First-principles data

When Sb4S3Te3 [P2/m] is calculated with rVV10 (remark: without LO-TO splitting), the highest optical phonon frequency at Γ is 228 cm-1.

We ran r²SCAN on P substituting for Te in InZrTe [P4/nmm] (1 of 8 replaced) and found that its substitutional energy is 0.32 eV.

When Nb2GaScO8 [P-1] is calculated with LDA (remark: doubtful: it includes the strain energy of another functional's geometry), the E_f is -3.13 eV atom⁻¹.

When CsHgBrI2 [P21/m] is calculated with r²SCAN, the lattice parameter a is 8.302 angstrom, the unit-cell edge length b is 6.922 angstrom, the lattice constant c is 8.551 angstrom, the D_calc is 4.708 g/cm³, the average nearest-neighbor distance is 2.882 angstrom and the angle β between the conventional lattice vectors a and c is 106.7 °.

When S substituting for P in La4GePTe2 [P2/m] (1 of 4 replaced) is calculated with PBEsol, the DOS within ~0.4 eV of E_F is 0.370 states/eV per atom.

When the (110) PdNb surface [P4/mmm] (film 7.9 angstroms in thickness) is calculated with BLYP, the E_vac − E_F is 3.95 eV.

We ran r²SCAN on the (10-10) CrAg2O2 surface [P-3m1] (film 5.0 angstroms in thickness) and found that its DOS within ~0.2 eV of E_F is 0.295 states/eV per atom, its near-E_F spin polarization is 70.52 % and its largest single-site spin moment (m_max) is 2.344 μ_B.

When Rb substituting for Sr (site 2 of 2) in RuTi2Sr3O9 [P-3m1] (1 of 6 replaced) is calculated with HSE06, the DOS within ~0.4 eV of E_F is 0.076 states/eV per atom, the near-E_F spin polarization is -99.90 %, the total magnetization of the cell is 5 μ_B and the largest single-site spin moment (m_max) is 1.737 μ_B.

When Ti3MoC3N [Cm] is calculated with r²SCAN, the volume is 10.0 Å³/atom.

When the (001) PdV surface [P4/nmm] (film 5.9 angstroms in thickness) is calculated with LDA (remark: doubtful), the DOS within ~0.2 eV of E_F is 1.418 states/eV per atom.

We ran HSE06 on IrSbTe [P2_13] and found that its lattice parameter a is 6.403 angstrom, its D_calc is 11.17 g/cm³, its average nearest-neighbor distance is 2.650 angstrom and its smallest interatomic separation is 2.643 angstrom. Experiment gives it a = 6.397 Å (pyrite type, 298 K, ordered) and a density of 11.2 g/cm³ (pyrite type, 298 K, ordered, X-ray density).

We ran r2SCAN+rVV10 on an isolated sheet of PtSSe [P-3m1] (2L) and found that its computed E_g^dir is 1.435 eV.

We ran r²SCAN on SnRh3 [Fmmm] and found that its incompressibility is 224 GPa.

We ran PBEsol on FrPbCO3F [P-6m2] and found that its frequency of the lowest Γ-point optical mode (negative values denote imaginary frequencies) is -102.6 cm-1.

We ran HSE06 on the (010) HfY2MgO6 surface [P2_1/c] (film 8.5 angstroms in thickness) and found that its electron affinity (EA) is 2.20 eV.

When Cu substituting for Li in Pd2Li [Fd-3m] (1 of 8 replaced) is calculated with MS-PBEl (remark: doubtful: it includes the strain energy of another functional's geometry), the substitutional energy is 1.62 eV.

We ran PBEsol on the (100) surface of AgBS2 [P21] (13.0 Å film) and found that its computed bandgap is 1.43 eV.

When AgAuPdLa [R3m] is calculated with PET-OMat-S (machine-learned potential), the incompressibility is 74 GPa.

When Pd substituting for Si in Heusler Co2MnSi (1 of 8 replaced) is calculated with r²SCAN (remark: doubtful: the average over energy may be far from the value at the Fermi level itself, and can even change the other way), the near-E_F spin polarization is 37.17 %.

We ran PBEsol on a thin (11-20)-oriented layer of Hg2Yb (about 10 Å thick, with silver in place of the outermost mercury) and found that its average nearest-neighbor distance is 2.896 angstrom, its geometric thickness (center to center of the outermost atoms) is 7.218 angstrom and its substituent–host nearest-neighbor distance in the film is 2.770 angstrom.

We ran PBEsol on Ir3Co4 [I4/mmm] and found that its frequency of the lowest Γ-point optical mode (negative values denote imaginary frequencies) is 73.51 cm-1.

We ran PBEsol on Ga2Ir4SrGe4 [I-42m] (remark: doubtful: the gap is so narrow that the bands may be crossed or inverted) and found that its computed E_g^dir is 0.448 eV.

We ran r2SCAN+SOC on the (11-20) surface of Hf4InC2As [P-6m2] (6.7 Å film) (remark: doubtful: it includes the strain energy of another functional's geometry) and found that its surface energy per unit area is 2.18 J/m².

We ran WC on the (100) Al2GaBN4 surface [I-4] (film 10.6 angstroms in thickness) (remark: doubtful: a missing or small moment may come from starting with too little spin, or none) and found that its ionization energy is 5.90 eV.